* reaction of Sn(CH3)4 with HCOOH to form Sn(HCOO)(CH3)3 and CH4 in the gas phase: PBE0-D3(BJ)//ωB97X-D3(BJ) (remark: the same calculation in ωB97M-V missed its lab check on activation energies) Δ‡H at 298 K (singlet PES, referenced to separated reactants) 91.2 kJ mol⁻¹